Simulation summary

- monoclinic ordered Ga₀.₂₅Al₀.₂₅In₀.₅N (space group Pc, No. 7): optB86b-vdW (remark: doubtful: it includes the strain energy of another functional's geometry) ΔE_mix vs. Pmn21 GaAl₃N₄ and Pmn21 GaIn₃N₄ 3.579 meV/atom